First-principles data

When Zr2SnC MAX phase in P63/mmc is calculated with revPBE, the C33 is 219 GPa, the C44 is 85.2 GPa and the C66 is 79.7 GPa. We ran PBEsol with its own U and V on calcite-type VBO3 (on the r2SCAN+U structure) and found that its calculated E_g is 3.46 eV.